Calculations on AgCuHgSiS₄ in #82 with r²SCAN yield an electron effective mass of 0.17 electron masses.
With r²SCAN, we obtain for Sn₃Ge₃S₃Te₂Se in #8 (remark: doubtful) an electron effective mass of 0.22 electron masses.